DFT results

When a (112̄0)-oriented surface of Ti₃TaGa₂C₂ (space group No. 156) (film thickness 7.6 Å) is calculated with DFT (LDA), the work function φ is 3.26 eV.